Calculated properties

compound & method & remark & dissociation energy (T = 0 K) [eV] \\
\hline
removal of one neutral chlorine atom from gaseous PCl2(NiPr2)⁻ to leave PCl(NiPr2)⁻ & ωB97M-V//ωB97X-D3(BJ) & not checked against measurements & 3.01 \\